First-principles data

PBEsol predicts that CoCuAl (110) in F4̄3m, #216 (3.9 Å thin film) has an E_vac − E_F of 4.4 eV. LDA gives the (001) surface plane of lautite (CuAsS) (10.7 Å thin film) an E_vac − E_F of 4.9 eV. optB88-vdW gives a neutral Se vacancy in a sheet of NbSe2 (under +2.4% of biaxial strain in its plane, 36-atom cell) an E_vac − E_F of 5.6 eV. PBE gives Br_{Te} (6-fold site) in a sheet of antimony(III) telluride (dopant: Br, 16.7%) an E_vac − E_F of 4.0 eV. In the lab, TiSi2 (Fddd) shows a work function of 3.95 eV. rVV10 gives the (001) surface of C49 TiSi2 in Cmcm (9.0 Å film) an E_vac − E_F of 4.6 eV. r2SCAN predicts that the (010) surface of InSn in Cmme (6.9 Å film) has an E_vac − E_F of 4.0 eV. Measurements on NbC (Fm-3m) find a work function of 3.8 eV. LDA predicts that niobium monocarbide (101̄0) in P6₃/mmc, #194 (12.8 Å thin film) has an E_vac − E_F of 4.0 eV. PBE+D3(BJ) gives a sheet of ReSTe in P63mc (2 layers) (remark: doubtful) an E_vac − E_F of 3.8 eV.